compound, space group, case, functional, remark, result
GaSr3O, Imma, -, r2SCAN, -, mass per unit volume 4.32 g/cm^3; E_compound − E_competing phases 20 meV atom⁻¹; E_coh 3.59 eV atom⁻¹; total density of states (TDOS) at EF 0.38 per eV per atom
BaPaN2, Fd-3m, -, r2SCAN+rVV10, -, formation enthalpy -1.5 eV atom⁻¹
Ir2Ga2Ge, P-4c2, -, r2SCAN, -, formation enthalpy -0.4 eV atom⁻¹
V2SiO5, P-1, "ion: Cu, by: interstitial, directions: 1", a learned potential (on structures that it relaxed and DFT didn't), -, lowest barrier to long-range interstitial Cu migration from a machine-learned interatomic potential 1.05 eV
Sc2GdK3O6, C2/m, -, r2SCAN, the magnetic order is undecided, maximum local magnetic moment 6.85 μ_B; magnetisation μ0M 0.46 T; energy by which FM order is favored over the best competing order 0.0 meV per magnetic atom
Al4Fe9Ti3(100) slab, P4/mmm, -, r2SCAN, -, surface formation energy 2.1 J m-2
SnMg4Ge11Se24, P2, -, r2SCAN+rVV10, -, volume 25 Å³/atom
AgV2O6, P-1, -, r2SCAN+U+rVV10, -, formation enthalpy -1.8 eV atom⁻¹
Ta3Os, Pm-3n, -, r2SCAN, -, mass per unit volume 17.94 g/cm^3; E_compound − E_competing phases -68 meV atom⁻¹; E_coh 8.37 eV atom⁻¹; total density of states (TDOS) at EF 0.60 per eV per atom
Ti5NaO3, P-3m1, -, r2SCAN, -, net magnetization 0.0 μ_B/atom
Bi4Te3Se3(11-20) slab, R3m, -, r2SCAN+rVV10, -, surface formation energy 0.6 J m-2
Nd2Te3O12, C2/c, -, r2SCAN, -, volume 13 Å³/atom